First-principles data

According to HSE06 on r2SCAN geometries, an O atom (neighbours In at 2.15 Å (which has 5 O), In at 2.20 Å (4 O), In at 2.22 Å (6 O), In at 2.40 Å (6 O); 3.27 Å from the defect) at an O vacancy holding one H (charge 0; as H on metal; the missing O was bonded to 2 In and 1 Ga; nearest metals In at 2.0 Å, Ga at 2.2 Å, Ga at 2.9 Å, In at 3.3 Å and In at 3.6 Å) in amorphous In-Ga oxide (In:Ga = 3:1) (remark: not checked against measurements; a learned potential made the glass; it may ionize in a larger cell; this form is never the stable one in HSE06) has a ¹⁷O a_iso of -112 MHz, an oxygen-17 principal hyperfine parameter A of smallest magnitude of -102 MHz, an intermediate-magnitude principal value of the ¹⁷O hyperfine tensor of -103 MHz and a principal ¹⁷O HFCC (largest in magnitude) of -131 MHz.

At the r2SCAN meta-GGA level, an O atom (neighbours Zn at 1.92 Å (which has 3 O), Zn at 1.95 Å (4 O), Zn at 1.97 Å (4 O), Zn at 2.10 Å (4 O); 2.84 Å from the defect) at an O vacancy holding one H (charge 0; as H on metal; the missing O was bonded to 4 Zn; nearest metals Zn at 1.5 Å, Zn at 1.6 Å, Zn at 1.8 Å, Zn at 2.4 Å and Zn at 3.5 Å) in a-Ga-Zn-O (cation ratio Ga:Zn = 1:2) (remark: not checked against measurements; a learned potential made the glass; this form is never the stable one in HSE06) shows a ¹⁷O a_iso of -45.5 MHz, an oxygen-17 principal hyperfine parameter A of smallest magnitude of -34.3 MHz, an intermediate-magnitude principal value of the ¹⁷O hyperfine tensor of -34.4 MHz and a principal ¹⁷O HFCC (largest in magnitude) of -67.7 MHz.

At the r2SCAN meta-GGA level, an O atom (neighbours Ga at 1.86 Å (which has 5 O), Ga at 1.86 Å (3 O), Zn at 1.99 Å (5 O); 3.25 Å from the defect) at an O vacancy (charge +1; the missing O was bonded to 3 Ga; nearest metals Ga at 1.9 Å, Ga at 2.1 Å, Ga at 2.9 Å, Ga at 3.0 Å and Zn at 3.5 Å) in a-Ga-Zn-O (cation ratio Ga:Zn = 5:1) (remark: not checked against measurements; a learned potential made the glass; this form is never the stable one in HSE06) shows a ¹⁷O a_iso of -35.5 MHz, an oxygen-17 principal hyperfine parameter A of smallest magnitude of -27.1 MHz, an intermediate-magnitude principal value of the ¹⁷O hyperfine tensor of -27.4 MHz and a principal ¹⁷O HFCC (largest in magnitude) of -52.1 MHz.

According to r2SCAN meta-GGA, an O atom (neighbours Ga at 1.84 Å (which has 3 O), Ga at 1.88 Å (4 O), Ga at 1.93 Å (5 O); 2.86 Å from the defect) at an O vacancy holding one H (charge 0; as H on metal; the missing O was bonded to 2 Ga and 1 Zn; nearest metals Ga at 1.8 Å, Zn at 2.0 Å, Ga at 2.4 Å, Ga at 2.6 Å and Zn at 3.2 Å) in amorphous Ga-Zn oxide (Ga:Zn = 2:1) (remark: not checked against measurements; a learned potential made the glass; it may ionize in a larger cell; this form is never the stable one in HSE06) has a ¹⁷O a_iso of -43.0 MHz, an oxygen-17 principal hyperfine parameter A of smallest magnitude of -33.5 MHz, an intermediate-magnitude principal value of the ¹⁷O hyperfine tensor of -33.8 MHz and a principal ¹⁷O HFCC (largest in magnitude) of -61.6 MHz.

According to r2SCAN meta-GGA, an O atom (neighbours Ga at 1.88 Å (which has 4 O), Ga at 1.92 Å (3 O), Ga at 2.04 Å (5 O); 3.17 Å from the defect) at an O vacancy holding one H (charge 0; as H on metal; the missing O was bonded to 1 Ga and 2 Zn; nearest metals Zn at 1.6 Å, Ga at 1.9 Å, Zn at 1.9 Å, Ga at 3.3 Å and Ga at 3.4 Å) in a-Ga-Zn-O (cation ratio Ga:Zn = 1:1) (remark: not checked against measurements; a learned potential made the glass; this form is never the stable one in HSE06) has a ¹⁷O a_iso of -44.3 MHz, an oxygen-17 principal hyperfine parameter A of smallest magnitude of -33.9 MHz, an intermediate-magnitude principal value of the ¹⁷O hyperfine tensor of -34.3 MHz and a principal ¹⁷O HFCC (largest in magnitude) of -64.9 MHz.

At the LAK on r2SCAN geometries level, an O atom (neighbours Ga at 1.86 Å (which has 5 O), In at 2.06 Å (6 O), In at 2.06 Å (3 O); 3.83 Å from the defect) at an O vacancy (charge +1; the missing O was bonded to 1 In and 2 Ga; nearest metals In at 2.1 Å, Ga at 2.2 Å, Ga at 2.4 Å, Ga at 2.8 Å and Ga at 2.8 Å) in a-In-Ga-O (cation ratio In:Ga = 1:5) (remark: not checked against measurements; a learned potential made the glass; this form is never the stable one in HSE06) shows a ¹⁷O a_iso of -73.1 MHz, an oxygen-17 principal hyperfine parameter A of smallest magnitude of -61.7 MHz, an intermediate-magnitude principal value of the ¹⁷O hyperfine tensor of -61.9 MHz and a principal ¹⁷O HFCC (largest in magnitude) of -95.6 MHz.

At the HSE06 on r2SCAN geometries level, an O atom (neighbours In at 2.08 Å (which has 4 O), In at 2.11 Å (6 O), Zn at 2.11 Å (4 O), In at 2.25 Å (6 O); 2.93 Å from the defect) at an O vacancy with one H 4.0 Å away (charge 0; as H on metal; the missing O was bonded to 3 In and 1 Ga; the metals nearest to the vacant site are In at 1.8 Å, In at 1.9 Å, In at 2.5 Å, In at 3.3 Å and In at 3.4 Å) in amorphous In-Ga-Zn oxide (In:Ga:Zn = 4:1:1) (remark: not checked against measurements; a learned potential made the glass; it may ionize in a larger cell; this form is never the stable one in HSE06) shows a ¹⁷O a_iso of -68.0 MHz, an oxygen-17 principal hyperfine parameter A of smallest magnitude of -52.0 MHz, an intermediate-magnitude principal value of the ¹⁷O hyperfine tensor of -52.0 MHz and a principal ¹⁷O HFCC (largest in magnitude) of -100 MHz.

According to LAK on r2SCAN geometries, an O atom (neighbours Ga at 2.01 Å (which has 5 O), Zn at 2.04 Å (4 O), In at 2.20 Å (4 O), In at 2.20 Å (5 O); 3.93 Å from the defect) at an O vacancy holding one H (charge 0; as H on metal; the missing O was bonded to 1 In and 2 Ga; nearest metals Ga at 1.8 Å, Ga at 2.0 Å, In at 2.4 Å, Zn at 3.3 Å and In at 3.6 Å) in amorphous In-Ga-Zn-O (In:Ga:Zn = 1:3:2) (remark: not checked against measurements; a learned potential made the glass; this form is never the stable one in HSE06) has a ¹⁷O a_iso of -125 MHz, an oxygen-17 principal hyperfine parameter A of smallest magnitude of -106 MHz, an intermediate-magnitude principal value of the ¹⁷O hyperfine tensor of -106 MHz and a principal ¹⁷O HFCC (largest in magnitude) of -161 MHz.

At the LAK on r2SCAN geometries level, an O atom (neighbours Zn at 1.91 Å (which has 4 O), Zn at 1.96 Å (4 O), In at 2.03 Å (2 O); 3.4 Å from the defect) at an O vacancy holding one H (charge 0; as H on metal; the missing O was bonded to 1 In and 2 Zn; nearest metals Zn at 1.8 Å, Zn at 1.9 Å, In at 2.5 Å, Zn at 2.8 Å and In at 3.0 Å) in amorphous In-Ga-Zn oxide (In:Ga:Zn = 1:1:4) (remark: not checked against measurements; a learned potential made the glass; this form is never the stable one in HSE06) shows a ¹⁷O a_iso of -41.7 MHz, an oxygen-17 principal hyperfine parameter A of smallest magnitude of -23.4 MHz, an intermediate-magnitude principal value of the ¹⁷O hyperfine tensor of -23.6 MHz and a principal ¹⁷O HFCC (largest in magnitude) of -78.2 MHz.

According to HSE06 on r2SCAN geometries, an O atom (neighbours Ga at 1.93 Å (which has 4 O), In at 2.20 Å (4 O), In at 2.31 Å (6 O), In at 2.35 Å (6 O); 2.48 Å from the defect) at an O vacancy with one H 3.6 Å away (charge 0; as H on metal; the missing O was bonded to 1 In, 1 Ga and 1 Zn; the metals nearest to the vacant site are In at 1.9 Å, In at 2.0 Å, In at 2.1 Å, In at 3.3 Å and In at 3.8 Å) in amorphous In-Ga-Zn-O (In:Ga:Zn = 2:1:2) (remark: not checked against measurements; a learned potential made the glass; this form is never the stable one in HSE06) has a ¹⁷O a_iso of -57.9 MHz, an oxygen-17 principal hyperfine parameter A of smallest magnitude of -47.4 MHz, an intermediate-magnitude principal value of the ¹⁷O hyperfine tensor of -47.6 MHz and a principal ¹⁷O HFCC (largest in magnitude) of -78.7 MHz.

According to LAK on r2SCAN geometries, an O atom (neighbours Ga at 1.86 Å (which has 4 O), Ga at 1.89 Å (5 O), In at 2.08 Å (4 O); 3.21 Å from the defect) at an O vacancy holding one H (charge 0; as H on metal; the missing O was bonded to 1 In and 2 Ga; nearest metals Ga at 1.7 Å, Ga at 2.1 Å, In at 3.0 Å, Ga at 3.2 Å and Ga at 3.3 Å) in amorphous In-Ga-Zn-O (In:Ga:Zn = 1:4:1) (remark: not checked against measurements; a learned potential made the glass; it may ionize in a larger cell; this form is never the stable one in HSE06) has a ¹⁷O a_iso of -53.1 MHz, an oxygen-17 principal hyperfine parameter A of smallest magnitude of -44.1 MHz, an intermediate-magnitude principal value of the ¹⁷O hyperfine tensor of -44.4 MHz and a principal ¹⁷O HFCC (largest in magnitude) of -70.8 MHz.

At the r2SCAN meta-GGA level, an O atom (neighbours Ga at 1.84 Å (which has 2 O), Ga at 1.86 Å (4 O), In at 2.15 Å (6 O); 2.94 Å from the defect) at an O vacancy holding one H (charge 0; as H on metal; the missing O was bonded to 3 In and 1 Ga; nearest metals Ga at 1.7 Å, In at 2.2 Å, In at 2.7 Å, In at 2.8 Å and Ga at 3.5 Å) in a-In-Ga-O (cation ratio In:Ga = 1:1) (remark: not checked against measurements; a learned potential made the glass; this form is never the stable one in HSE06) shows a ¹⁷O a_iso of -73.8 MHz, an oxygen-17 principal hyperfine parameter A of smallest magnitude of -64.0 MHz, an intermediate-magnitude principal value of the ¹⁷O hyperfine tensor of -64.4 MHz and a principal ¹⁷O HFCC (largest in magnitude) of -93.0 MHz.

At the LAK on r2SCAN geometries level, an O atom (neighbours Ga at 1.82 Å (which has 4 O), Zn at 1.99 Å (3 O), In at 2.11 Å (5 O); 3.1 Å from the defect) at an O vacancy with one H 2.5 Å away (charge 0; as H on metal; the missing O was bonded to 1 Ga and 2 Zn; the metals nearest to the vacant site are Ga at 1.7 Å, Zn at 1.8 Å, Zn at 2.2 Å, Ga at 3.5 Å and Zn at 3.6 Å) in low-density amorphous InGaZnO₄ (5.24 g/cm³) (remark: not checked against measurements; a learned potential made the glass; this form is never the stable one in HSE06) shows a ¹⁷O a_iso of -49.8 MHz, an oxygen-17 principal hyperfine parameter A of smallest magnitude of -40.7 MHz, an intermediate-magnitude principal value of the ¹⁷O hyperfine tensor of -41.0 MHz and a principal ¹⁷O HFCC (largest in magnitude) of -67.6 MHz.

According to HSE06 on r2SCAN geometries, an O atom (neighbours Zn at 1.99 Å (which has 4 O), Zn at 2.01 Å (4 O), In at 2.13 Å (6 O), In at 2.24 Å (5 O); 3.48 Å from the defect) at an O vacancy with one H 2.1 Å away (charge 0; as H on metal; the missing O was bonded to 2 In, 1 Ga and 1 Zn; the metals nearest to the vacant site are In at 1.7 Å, In at 1.8 Å, Ga at 2.5 Å, Zn at 2.6 Å and Zn at 3.2 Å) in amorphous In-Ga-Zn-O (In:Ga:Zn = 2:1:3) (remark: not checked against measurements; a learned potential made the glass; this form is never the stable one in HSE06) has a ¹⁷O a_iso of -26.6 MHz, an oxygen-17 principal hyperfine parameter A of smallest magnitude of -17.4 MHz, an intermediate-magnitude principal value of the ¹⁷O hyperfine tensor of -17.5 MHz and a principal ¹⁷O HFCC (largest in magnitude) of -44.8 MHz.

According to r2SCAN meta-GGA, an O atom (neighbours Ga at 1.85 Å (which has 4 O), In at 2.14 Å (6 O), In at 2.26 Å (6 O); 2.76 Å from the defect) at an O vacancy with one H 2.8 Å away (charge 0; as H on metal; the missing O was bonded to 2 In and 1 Ga; the metals nearest to the vacant site are Ga at 1.8 Å, Ga at 2.3 Å, In at 2.4 Å, Zn at 2.5 Å and In at 2.9 Å) in amorphous In-Ga-Zn oxide (In:Ga:Zn = 4:2:3) (remark: not checked against measurements; a learned potential made the glass; it may ionize in a larger cell; this form is never the stable one in HSE06) has a ¹⁷O a_iso of -39.1 MHz, an oxygen-17 principal hyperfine parameter A of smallest magnitude of -32.3 MHz, an intermediate-magnitude principal value of the ¹⁷O hyperfine tensor of -32.8 MHz and a principal ¹⁷O HFCC (largest in magnitude) of -52.1 MHz.

According to HSE06 on r2SCAN geometries, an O atom (neighbours Ga at 1.82 Å (which has 3 O), Ga at 1.87 Å (4 O), Zn at 2.04 Å (4 O); 1.71 Å from the defect) at an O vacancy holding one H (charge 0; as H on metal; the missing O was bonded to 2 Ga and 1 Zn; nearest metals Ga at 1.7 Å, Zn at 2.0 Å, Ga at 2.3 Å, Zn at 3.2 Å and Ga at 3.3 Å) in amorphous In-Ga-Zn-O (In:Ga:Zn = 1:3:6) (remark: not checked against measurements; a learned potential made the glass; this form is never the stable one in HSE06) has a ¹⁷O a_iso of -27.3 MHz, an oxygen-17 principal hyperfine parameter A of smallest magnitude of -15.0 MHz, an intermediate-magnitude principal value of the ¹⁷O hyperfine tensor of -15.6 MHz and a principal ¹⁷O HFCC (largest in magnitude) of -51.3 MHz.

At the r2SCAN meta-GGA level, an O atom (neighbours Ga at 1.79 Å (which has 4 O), In at 2.06 Å (4 O), In at 2.19 Å (6 O); 2.96 Å from the defect) at an O vacancy (charge +1; the missing O was bonded to 1 In and 2 Ga; nearest metals Ga at 2.0 Å, In at 2.0 Å, Ga at 2.5 Å, Ga at 3.0 Å and Ga at 3.4 Å) in a-In-Ga-O (cation ratio In:Ga = 1:2) (remark: not checked against measurements; a learned potential made the glass; this form is never the stable one in HSE06) shows a ¹⁷O a_iso of -62.6 MHz, an oxygen-17 principal hyperfine parameter A of smallest magnitude of -52.8 MHz, an intermediate-magnitude principal value of the ¹⁷O hyperfine tensor of -53.3 MHz and a principal ¹⁷O HFCC (largest in magnitude) of -81.6 MHz.

At the r2SCAN meta-GGA level, an O atom (neighbours In at 2.12 Å (which has 5 O), In at 2.13 Å (3 O), Zn at 2.19 Å (5 O), In at 2.23 Å (6 O); 2.92 Å from the defect) at an O vacancy with one H 2.7 Å away (charge 0; as H on metal; the missing O was bonded to 3 In; the metals nearest to the vacant site are In at 1.7 Å, Zn at 2.4 Å, In at 2.5 Å, Zn at 2.5 Å and Zn at 3.2 Å) in a-In-Zn-O (cation ratio In:Zn = 2:1) (remark: not checked against measurements; a learned potential made the glass; the structure isn't a minimum in HSE06; it may ionize in a larger cell; this form is never the stable one in HSE06) shows a ¹⁷O a_iso of -23.6 MHz, an oxygen-17 principal hyperfine parameter A of smallest magnitude of -16.2 MHz, an intermediate-magnitude principal value of the ¹⁷O hyperfine tensor of -16.4 MHz and a principal ¹⁷O HFCC (largest in magnitude) of -38.1 MHz.

At the HSE06 on r2SCAN geometries level, an O atom (neighbours Ga at 1.82 Å (which has 3 O), Zn at 2.00 Å (4 O), In at 2.11 Å (5 O); 2.86 Å from the defect) at an O vacancy holding one H (charge 0; as H on metal; the missing O was bonded to 1 In, 2 Ga and 1 Zn; nearest metals Ga at 1.9 Å, Zn at 2.1 Å, Ga at 2.5 Å, In at 2.7 Å and Ga at 3.3 Å) in amorphous In-Ga-Zn-O (In:Ga:Zn = 2:3:1) (remark: not checked against measurements; a learned potential made the glass; it may ionize in a larger cell; this form is never the stable one in HSE06) shows a ¹⁷O a_iso of -56.7 MHz, an oxygen-17 principal hyperfine parameter A of smallest magnitude of -48.6 MHz, an intermediate-magnitude principal value of the ¹⁷O hyperfine tensor of -49.4 MHz and a principal ¹⁷O HFCC (largest in magnitude) of -72.0 MHz.